Within r2SCAN, Ba2Zn6In (P-3m1) is found to have a Ba 5d partial density of states at the Fermi level per eV per Ba atom of 0.69, a Zn 3d partial density of states at the Fermi level per eV per Zn atom of 0.005, an In 5s partial density of states at the Fermi level per eV per In atom of 0.050 and an In 5p partial density of states at the Fermi level per eV per In atom of 0.57.

SrSnTe<sub>2</sub> (R-3m, rhombohedral) was studied in HSE06, where its calculated band-gap energy equals 1.66 eV.

CaNi<sub>2</sub>GeP (I4mm, tetragonal) was studied in r2SCAN, where its average volume per atom equals 15.2 Å³/atom.

Sr4SeS3 (C2/m) was studied in r2SCAN + SOC, where its depth of the split-off band below the valence-band maximum equals 0.21 eV, its valence-band spin splitting Δ<sub>v</sub> equals 0.00 meV, its spin-splitting parameter α of the valence band equals 0.00 eV Å, its energy separation of the spin-split conduction bands equals 0.00 meV and its spin-splitting strength α in the conduction band equals 0.00 eV Å.

C28H26N4NiO10 (P-1) was studied in r2SCAN+rVV10, where its net magnetization equals 0.03 μB per atom.

Within r2SCAN, Zr2SbAs (P63/mmc) is found to have a mean imaginary part of the interband dielectric function from 800 to 2500 nm of 33.

C36 TiCr<sub>2</sub> (P6<sub>3</sub>/mmc, hexagonal) was studied in r2SCAN, where its real part of the dielectric function at 633 nm equals -4.1 and its dielectric loss factor ε″ at 633 nm wavelength equals 38.

Within r2SCAN, Hf<sub>2</sub>Au (I4/mmm, tetragonal) is found to have an average volume of hafnium atoms by Bader partitioning of 17.3 Å^3 and an average volume of gold atoms by Bader partitioning of 24.7 Å^3.

TiW (Cmmm, orthorhombic) was studied in r2SCAN, where its average volume of titanium atoms by Bader partitioning equals 11.0 Å^3 and its average volume of tungsten atoms by Bader partitioning equals 21.0 Å^3.

Rb<sub>2</sub>ScNpSe<sub>4</sub> (P2/m, monoclinic) was studied in r2SCAN+rVV10, where its m<sub>e</sub>* along b equals 0.42 m0, its electron effective mass m* parallel to the reciprocal axis a* equals 0.85 m0 and its electron effective mass along c equals 1.1 m0.

Within r2SCAN, La<sub>5</sub>Pt<sub>3</sub>Cu<sub>2</sub>Al<sub>15</sub> (I4mm, tetragonal) is found to have a real part of the dielectric function at 633 nm of -4.3 and a dielectric loss factor ε″ at 633 nm wavelength of 22.

Pb<sub>2</sub>MnTeO<sub>6</sub> (Fm-3m, cubic) was studied in r2SCAN+U, where its electric field gradient V<sub>zz</sub> at Pb equals -0.14 ×10²¹ V/m², its asymmetry parameter of the electric field gradient at Pb equals 0.00, its electric field gradient V<sub>zz</sub> at Mn equals -0.051 ×10²¹ V/m², its asymmetry parameter of the electric field gradient at Mn equals 0.00, its abs(C<sub>Q</sub>) for Mn equals 0.411 MHz and its max. NQR freq. (Mn) equals 0.123 MHz.

Ag<sub>4</sub>InF<sub>7</sub> (P-1, triclinic) was studied in r2SCAN, where its average volume of silver atoms by Bader partitioning equals 17.3 Å^3, its average volume of indium atoms by Bader partitioning equals 11.0 Å^3 and its average volume of fluorine atoms by Bader partitioning equals 13.3 Å^3.

LiSn<sub>2</sub>SeS<sub>3</sub> (R-3m, rhombohedral) was studied in r2SCAN, where its d<sub>NN</sub>(Li–S) equals 2.40 Å, its d<sub>NN</sub>(Sn–S) equals 2.59 Å and its d<sub>NN</sub>(Li–Se) equals 2.73 Å.

Within r2SCAN, CuAg<sub>4</sub>Au<sub>4</sub> (I4/mmm, tetragonal) is found to have a ΔE<sub>f</sub> of -0.04 eV/atom.

Within HSE06, Mg<sub>2</sub>SnSiN<sub>4</sub> (I-42m, tetragonal) is found to have a calculated band-gap energy of 2.67 eV.